wurtzite AlN with Mg on 16.7% of the cation sites and Si on 16.7% of the cation sites (stress-free, one quasi-random Al32Mg8Si8N48 cell, lowest unconstrained path found for polarization reversal in 48 formula units) was studied in r2SCAN (remark: not checked against measurements), where its polarization switching barrier equals 79.9 meV per formula unit.
polar orthorhombic (Pca21) ZrO2 ((001) film at -3% biaxial strain, uniform polarization reversal with oxygen crossing the cation planes, through Pbcm) was studied in r2SCAN+rVV10 (remark: not checked against measurements), where its polarization switching barrier equals 113.5 meV per formula unit and its half the switched polarization along c equals 63.4 μC/cm².